Computed values

| crystal | space group | case | functional | remark | result |
|---|---|---|---|---|---|
| monoclinic Pb4Mg4S7Se | C2/m | neutral point defect V_S (site 4 of 4), calculated in a cell of 32 atoms | r2SCAN | - | mean radial shift ⟨Δr⟩ of the defect's first neighbours (negative if inward) 0.046 Å; largest host-atom relaxation distance 0.255 Å |
| trigonal MnLaSbO6 | P312 | - | TASK | - | total magnetic moment per atom 0.33 μB per atom |
| NaInP | C2/m | neutral P vacancy, 36-atom cell, from the pure elements | HSE06 | doubtful: it includes the strain energy of another functional's geometry | formation enthalpy 1.87 eV |
| tetragonal Al8Co4Sc | I4/mmm | neutral point defect V_Al (next to 5 Al, 4 Co and 1 Sc), 26-atom simulation cell, with respect to the elemental phases | SevenNet-0 (machine-learned potential) | - | formation enthalpy 1.52 eV |